DFT results

interstitial O at the asymmetric 22° grain boundary (10 -9 -1 7)/(5 -11 6 7) in hcp Ru, site ranked 85 of 136 from the most stable by a learned potential, 0.84 solute atoms per nm² by RPBE (remark: not checked against measurements) => energy change on moving the solute from its most stable site in bulk Ru to this site (negative if bound) -0.88 eV